According to SevenNet-l3i5+D3(BJ) (machine-learned potential), a (11-20)-oriented surface of ScAlO3 (No. 160) (t_film = 11.2 Å) has a surface energy of 1.64 J/m².
At the HSE06 hybrid DFT level, a sheet of tetradymite-type Sb2SeTe2 (No. 166) (3-layer slab) shows an EA of 4.32 eV.
At the rev-vdW-DF2 level, a sheet of Ga2Se2Te (No. 166) (3-layer slab) shows a computed band gap of 0.00 eV.
At the DFT-LDA level, a (001)-oriented surface of CuZr2 (No. 139) (t_film = 11.0 Å) shows a near-Fermi-level density of states (DOS, window half-width ≈ 0.2 eV) of 1.640 states/eV per atom.
At the WC level, WMo3N4 (P-3m1) shows a near-Fermi-level density of states (DOS, window half-width ≈ 0.4 eV) of 0.395 states/eV per atom.
According to r2SCAN+D3(BJ), Sc2Ta2GaAs (F222) has a computed band gap of 0.00 eV.
According to DFT-LDA, the neutral point defect Va_Si in Cr3Si-type Mo3Si (32-atom supercell) has an average outward displacement of the defect's nearest neighbors of -0.029 Å and a maximum host-atom displacement of 0.029 Å.
At the r2SCAN+rVV10 level, a (001)-oriented surface of Ti3CN2 (No. 139) (t_film = 19.1 Å) shows a near-Fermi-level density of states (DOS, window half-width ≈ 0.2 eV) of 0.339 states/eV per atom.
According to rVV10, the point defect Nb_W (next to 6 Te) in WSeTe (No. 187) ((0001)-oriented, in-plane biaxial strain of -0.5%, 1 of 8 sites doped) (remark: doubtful: it includes the strain energy of another functional's geometry) has a substitution energy of -1.02 eV.
According to DFT (PBEsol), YSc2N3 (No. 10) has a lattice constant a of 5.643 Å, a b of 3.260 Å, a c lattice constant of 7.979 Å and a cell angle beta (conventional cell) of 90.08 degrees.
At the DFT-LDA level, a sheet of HfSSe (No. 156) (3-layer slab) (remark: doubtful) shows an EA of 5.32 eV.
At the PET-MAD-S 1.6+D3(BJ) (machine-learned potential) level, Sc2InN3 (P21/m) shows an average volume per atom of 11.6 Å³/atom.